DFT results

| Crystal | Symmetry | System | Functional | Remark | Result |
|---|---|---|---|---|---|
| VRuGe | #164 | - | r2SCAN meta-GGA | - | resistivity–mean free path product along the worst axis 14.1 ×10⁻¹⁶ Ω m²; spin polarisation of the current -14 % |
| RhHf2N2 | #139 | - | r2SCAN meta-GGA | - | principal component of the electric field gradient at the nitrogen site 3.07 ×10²¹ V/m²; (Vxx − Vyy)/Vzz at the N site 0.00; absolute value of the nuclear quadrupole coupling constant of nitrogen 1.52 MHz; position of the highest-frequency peak in the nitrogen NQR spectrum 1.14 MHz |
| Ca2MgZn3In4 | #115 | - | r2SCAN meta-GGA | - | enthalpy of formation -0.33 eV atom⁻¹ |
| CsCl-type LuHg | - | - | r2SCAN meta-GGA | metallic, and in good metals electrons carry most of the heat | electron thermal conductivity ke at room temperature (WF law) 36 W/m·K; K/μ 2.42; longitudinal acoustic velocity 3.10 km/s; transverse elastic wave velocity vt 1.60 km/s; average sound velocity 1.79 km/s; Debye temperature 186 K; κL,min 0.43 W/m·K |
| Np2NCl3 | #12 | Mössbauer signal from 237Np nuclei | r2SCAN meta-GGA | - | ⟨δ⟩ relative to NpAl2 23 mm/s |
| La2TaIr4Ge3 | #115 | - | r2SCAN meta-GGA | - | unscreened plasma energy of the conduction electrons 2.26 eV; smallest principal Drude plasma energy ħω_p 1.25 eV; ħω of the lowest plasmon 15.55 eV; solar absorptance of an opaque sample 52 %; T_lum (film thickness 10 nm) 30 %; spectral width of the indefinite-permittivity range 0.00 eV |
| BiIrTe | #14 | - | HSE06 hybrid DFT | - | bandgap calculated with spin–orbit coupling (SOC) 0.00 eV |
| Sr2HfZrAs4 | #10 | - | r2SCAN meta-GGA | - | interband contribution to ε2 at 3 eV 5.8; interband contribution to ε2 at 5 eV 11 |
| K2YbMgAs2 | P-4m2 | - | r²SCAN+rVV10 | - | nearest-neighbour bond length d(Mg–As) 2.81 Å; nearest-neighbour bond length d(Yb–As) 2.81 Å; nearest-neighbour bond length d(K–As) 3.39 Å |
| Fe8Co2Si | C2/m | - | r²SCAN + SOC | - | MAE per unit volume 0.88 MJ/m³; magnetocrystalline anisotropy (MCA) 0.069 meV per magnetic atom; magnetocrystalline anisotropy field μ₀H_A 0.98 T; magnetic hardness parameter 0.47; upper bound on (BH)_max 992 kJ/m³; spin part of the magnetisation 2.25 T |
| CaLaPt2Si2 | #164 | - | r2SCAN meta-GGA | - | CIELAB lightness 80; CIE 1976 a* coordinate -3; CIE b* 9; CIELAB chroma C* 10 |
| CaIr2Si | #141 | - | r2SCAN meta-GGA | - | nearest-neighbour bond length d(Ir–Si) 2.35 Å; nearest-neighbour bond length d(Ca–Ir) 3.06 Å |
| BaLaAg2Sb2 | #164 | - | r²SCAN+rVV10 | - | unscreened plasma energy of the conduction electrons 2.36 eV; smallest principal Drude plasma energy ħω_p 0.89 eV; ħω of the lowest plasmon 11.58 eV; solar absorptance of an opaque sample 59 %; T_lum (film thickness 10 nm) 25 %; spectral width of the indefinite-permittivity range 0.19 eV |
| Sc2Mg6Zr | P6/mmm | - | r2SCAN meta-GGA | - | mean Bader atomic volume of scandium 30.1 Å^3; mean Bader atomic volume of magnesium 13.4 Å^3; mean Bader atomic volume of zirconium 55.6 Å^3 |
| CsK2Bi | #225 | - | r²SCAN+rVV10 | - | mean atoms-in-molecules (AIM) charge on Cs 0.60 e; mean atoms-in-molecules (AIM) charge on K 0.70 e; mean atoms-in-molecules (AIM) charge on Bi -2.01 e |
| WNi2Rh3 | #65 | - | r2SCAN meta-GGA | - | mean atoms-in-molecules (AIM) charge on W 1.09 e; mean atoms-in-molecules (AIM) charge on Ni 0.05 e; mean atoms-in-molecules (AIM) charge on Rh -0.40 e |
| BaRh3Ga2 | #191 | - | r2SCAN meta-GGA | - | orbital-resolved DOS at EF for Ba 5d (eV⁻¹ per Ba atom) 0.18; orbital-resolved DOS at EF for Rh 4d (eV⁻¹ per Rh atom) 0.45; orbital-resolved DOS at EF for Ga 4s (eV⁻¹ per Ga atom) 0.040; orbital-resolved DOS at EF for Ga 4p (eV⁻¹ per Ga atom) 0.24 |
| BaAu3As3 | #223 | - | r²SCAN+rVV10 | - | 450 nm reflectance 51 %; 550 nm reflectance 55 %; 633 nm reflectance 55 %; 650 nm reflectance 54 % |
| LaIn2Sb | #123 | - | r²SCAN+rVV10 | - | spectral width of the indefinite-permittivity range 0.00 eV; average interband contribution to Im(ε) in the 800–2500 nm range 44 |
| K3Fe2(PO4)3 | #15 | - | r²SCAN+U | - | nearest-neighbour bond length d(P–O) 1.51 Å; nearest-neighbour bond length d(Fe–O) 1.90 Å; nearest-neighbour bond length d(K–O) 2.66 Å |
| Y2MoSiO8 | I-4 | - | HSE06 hybrid DFT | - | calculated minimum direct band gap 3.86 eV; bandgap calculated with spin–orbit coupling (SOC) 3.72 eV |
| CsKCdF4 | #107 | - | r2SCAN meta-GGA | - | me* 0.53 m₀ |
| BaScZn4 | #191 | - | r2SCAN meta-GGA | - | spectral width of the indefinite-permittivity range 0.00 eV; average interband contribution to Im(ε) in the 800–2500 nm range 32 |
| BaIn2Sb | #99 | - | r²SCAN+rVV10 | - | occupation n_5p per Ba atom 6.0; band center ε_5p − EF of occupied Ba states -14.04 eV; occupation n_5s per In atom 1.4; band center ε_5s − EF of occupied In states -4.81 eV; occupation n_5p per In atom 1.9; occupation n_5s per Sb atom 1.7 |
| TlAgTiTe3 | #11 | - | r²SCAN+rVV10 | - | principal component of the electric field gradient at the thallium site 6.02 ×10²¹ V/m²; (Vxx − Vyy)/Vzz at the Tl site 0.27; principal component of the electric field gradient at the silver site -0.80 ×10²¹ V/m²; (Vxx − Vyy)/Vzz at the Ag site 0.67; principal component of the electric field gradient at the titanium site -2.27 ×10²¹ V/m²; (Vxx − Vyy)/Vzz at the Ti site 0.04 |
| Ag14AuSn | Amm2 | - | r2SCAN meta-GGA | - | plasma frequency 6.27 eV; rms electron group velocity at EF 9.71 ×10⁵ m/s; bulk resistivity × electron mean free path 13.3 ×10⁻¹⁶ Ω m²; ħω_p,min 6.05 eV; maximum plasma energy ħω_p 6.49 eV; product of resistivity and electron mean free path along the most favourable axis 12.5 ×10⁻¹⁶ Ω m² |
| Y8P3NSe3 | R-3m | - | r2SCAN meta-GGA | - | principal component of the electric field gradient at the selenium site 2.63 ×10²¹ V/m²; (Vxx − Vyy)/Vzz at the Se site 0.05 |
| C7H7BN2O | #14 | - | HSE06 hybrid DFT | - | calculated minimum direct band gap 3.80 eV; bandgap calculated with spin–orbit coupling (SOC) 3.78 eV |
| La4FeSn | #2 | - | r2SCAN meta-GGA | - | magnitude of the Fe spin magnetic moment with spin-orbit coupling 2.63 μB |
| Ta2CSe2 | R-3m | - | r²SCAN+rVV10 | - | 450 nm reflectance 31 %; 550 nm reflectance 31 %; 633 nm reflectance 43 %; 650 nm reflectance 43 % |
| KPaVO5 | #15 | - | r2SCAN meta-GGA | - | electron effective mass at 13° from [101] 3.3 m₀; me*[010] 3.7 m₀; electron effective mass at 8° from [10−1] 8.0 m₀ |
| Mg2Pt2Al3 | #12 | - | r2SCAN meta-GGA | - | volume 17.1 Å3/atom |